First-principles data

According to HSEsol, a (010)-oriented surface of gallium aluminum phosphide (Ga$_2$AlP$_3$) [Cc] (11.6 Å thick film) has an IP of 5.92 eV.

According to r2SCAN meta-GGA, the (100) intermetallic CrRh$_3$ surface [I4/mmm] (5.6 Å thick film) (remark: doubtful: it includes the strain energy of another functional's geometry) has an E$_{surf}$ of 2.38 J/m².

At the MACE-MPA-0+D3(BJ) (machine-learned potential) level, a neutral N vacancy (next to 3 Hf and 2 Zr) in Hf2ZrN4 [Cmcm] (42-atom cell, from the pure elements) shows an E$_f$ of 2.34 eV.

According to BEEF-vdW, intermetallic SrAu$_{10}$Zn$_2$ [P$\bar{1}$] has an average DOS within approximately ±0.4 eV of the Fermi level of 0.287 states/eV per atom.

At the AM05 level, barium aluminum gallium selenide (BaAlGaSe$_4$) [Ama2] (remark: doubtful: it includes the strain energy of another functional's geometry) shows a heat of formation of -1.26 eV per atom.

According to BEEF-vdW, intermetallic RuPtAgAl$_6$ [P4mm] has an average DOS within approximately ±0.4 eV of the Fermi level of 0.436 states/eV per atom.

According to DFT-LDA, Fe4CoNi11 [P4/mmm] has an average DOS within approximately ±0.4 eV of the Fermi level of 0.975 states/eV per atom, a DOS spin polarization near E$_F$ of -51.09 % and a maximum spin magnetic moment on a single atom of 2.733 Bohr magnetons.

According to HSE06 hybrid DFT, a $\mathrm{Bi_{Cu}}$ center (site 2 of 2) in barium copper oxide (BaCu$_3$O$_4$) [Cmmm] (1 out of 12) (remark: doubtful: the cells may be in different spin or electronic states, so their differences needn't come from the stated change) has a calculated largest E$_g$ near the Fermi energy of 1.396 eV and a calculated energy gap between occupied and unoccupied states of 0.639 eV.

At the DFT (PBEsol) level, a $\mathrm{Ca_{Ag}}$ center (site 4 of 4) in Ag$_4$HgGe$_2$S$_7$ [Cc] (1 out of 8) shows a calculated largest E$_g$ near the Fermi energy of 0.505 eV and a calculated energy gap between occupied and unoccupied states of 0.000 eV.

According to MS-PBEl, a $\mathrm{Lu_{Sc}}$ center in intermetallic Sc$_2$Mn$_3$Al [R$\bar{3}$m] (1 out of 8) (remark: doubtful: it includes the strain energy of another functional's geometry) has a substitution energy E$_{sub}$ of 0.33 eV.

At the r²SCAN+rVV10 level, the (010) HfSnGe$_2$O$_8$ surface [Cmmm] (9.9 Å thick film) shows an electron affinity (EA) of 5.29 eV.

At the r2SCAN meta-GGA level, a neutral $\mathrm{v_{Si}}$ center (next to 2 Co, 4 Hf and 3 Zr) in hafnium zirconium cobalt silicide (Hf$_2$ZrCo$_2$Si$_3$) [Cmcm] (periodic cell with 48 atoms) shows an average DOS within approximately ±0.4 eV of the Fermi level of 0.694 states/eV per atom.

According to HSE06 hybrid DFT, a $\mathrm{Ru_{Ta}}$ center in α-tantalum hemicarbide (1 out of 18) has a substitution energy E$_{sub}$ of 1.95 eV.

At the MACE-MPA-0 (machine-learned potential) level, a neutral $\mathrm{v_{Cu}}$ center in intermetallic AgCuAl$_6$ [Fm$\bar{3}$m] (32-atom supercell, elemental reference states) shows an E$_f$ of 0.76 eV.

At the r²SCAN+SOC level, the (11-20) surface of Zr2Se [P63/mmc] (3.5 Å film) shows an average DOS within approximately ±0.2 eV of the Fermi level of 0.796 states/eV per atom.

According to TM, a neutral $\mathrm{C_{i}}$ center in Zr$_6$CN$_2$ [P$\bar{3}$1m] (periodic cell with 27 atoms) has an average DOS within approximately ±0.4 eV of the Fermi level of 0.635 states/eV per atom.

At the DFT-LDA level, a $\mathrm{Ga_{Cd}}$ center in CdHg$_3$STe$_3$ [Pmm2] (1 out of 4) (remark: doubtful: it includes the strain energy of another functional's geometry) shows a substitution energy E$_{sub}$ of 0.51 eV.

According to DFT-LDA, TaW$_4$Ge$_2$Si$_8$ [I4/mmm] has an average DOS within approximately ±0.4 eV of the Fermi level of 0.195 states/eV per atom.

According to HSE06 hybrid DFT, a $\mathrm{Ni_{Fe}}$ center in strontium titanium iron oxide (Sr$_3$TiFe$_2$O$_9$) [P$\bar{3}$m1] (1 out of 6) has an average DOS within approximately ±0.4 eV of the Fermi level of 0.068 states/eV per atom, a DOS spin polarization near E$_F$ of 84.75 %, a net spin magnetization integrated over the cell of 20 Bohr magnetons and a maximum spin magnetic moment on a single atom of 3.484 Bohr magnetons.

According to DFT (PBEsol), a neutral $\mathrm{v_{Pd}}$ center in intermetallic HfPtPd$_2$ [Cmcm] (32-atom supercell, elemental reference states) has an E$_f$ of 2.22 eV.

At the r2SCAN meta-GGA level, the (110) intermetallic TiNbMo$_2$ surface [Fm$\bar{3}$m] (6.7 Å thick film) shows an E$_{surf}$ of 2.52 J/m².

At the r2SCAN meta-GGA level, the (11$\bar{2}$0) CsCO$_3$ surface [R$\bar{3}$c] (5.9 Å thick film) shows an average nearest-neighbour interatomic distance of 1.611 Å, a film thickness measured between the outermost atomic centers of 4.199 Å and a closest atom–atom distance of 1.261 Å.

At the WC level, intermetallic MgRhCuSn [F$\bar{4}$3m] shows an average DOS within approximately ±0.4 eV of the Fermi level of 0.417 states/eV per atom.

According to SCAN+rVV10, Nb$_9$Te$_{16}$Se$_2$ [Cm] (two solute atoms far from each other) (remark: doubtful: it includes the strain energy of another functional's geometry) has a pairwise interaction energy ΔE$_{int}$ (positive = repulsive) of -0.107 eV.

According to r2SCAN meta-GGA, intermetallic La$_2$Y$_2$Hf$_3$ [Amm2] has a cell volume per atom of 28.7 Å3/atom.

At the r2SCAN meta-GGA level, a $\mathrm{Te_{Br}}$ center (site 4 of 5) in yttrium nickel bromide (Y$_6$NiBr$_{10}$) [P$\bar{1}$] (1 out of 20) shows a substitution energy E$_{sub}$ of 1.64 eV.

According to DFT (PBEsol), a $\mathrm{Sb_{S}}$ center in chalcopyrite silver aluminum sulfide (1 out of 16) has a net spin magnetization integrated over the cell of 0.998 Bohr magnetons and a maximum spin magnetic moment on a single atom of 0.216 Bohr magnetons.

According to r2SCAN meta-GGA, a neutral $\mathrm{Ca_{Sn}}$ center in intermetallic CaLaAuSn [F$\bar{4}$3m] (32-atom supercell, elemental reference states) (remark: doubtful) has an E$_f$ of 1.66 eV.

At the r²SCAN+SOC level, Ga substituting for In (next to 6 Au and 4 Cu) in Au3CuIn2 [P4mm] (1 in 8) shows an average DOS within approximately ±0.4 eV of the Fermi level of 0.322 states/eV per atom.

At the r²SCAN+D3(BJ) level, the (100) Zn$_2$SnGeAs$_4$ surface [I$\bar{4}$] (8.6 Å thick film) shows an IP of 5.10 eV.

According to r2SCAN meta-GGA, the (001) surface of WIr8 [I4/mmm] (5.8 Å film) has an average nearest-neighbour interatomic distance of 2.644 Å, a film thickness measured between the outermost atomic centers of 3.712 Å and a closest atom–atom distance of 2.622 Å.

According to PBEsol+DMFT, Ba$_2$Bi$_2$NiTe$_2$O$_{12}$ [R$\bar{3}$] has a long-time d-shell moment in the paramagnet (maximum over sites) of 1.865 Bohr magnetons and a max. d-shell μ$_{inst}$ of 1.903 Bohr magnetons.